First-principles data

Crystal  Space group  Functional  Remark  E_form [eV atom⁻¹]
Y2Rh  Fm-3m  RPA@r2SCAN  doubtful: it includes the strain energy of another functional's geometry  -0.51
Sn4CdS3Se2  I4mm  optB88-vdW  doubtful: it includes the strain energy of another functional's geometry  -0.54
TaTiSi  I4/mmm  LDA  doubtful: it includes the strain energy of another functional's geometry  -0.62
HfSeH2  R3m  mBEEF  -  -0.73
dicobalt boride  C2/m  r2SCAN+rVV10  -  -0.15
Hf4Al2SiGe3  Cm  vdW-DF-cx  doubtful: it includes the strain energy of another functional's geometry  -0.58
CdInNO  Pmc21  SevenNet-l3i5 (machine-learned potential)  -  -0.46
FeGa2  Pmmm  PBEsol  -  -0.23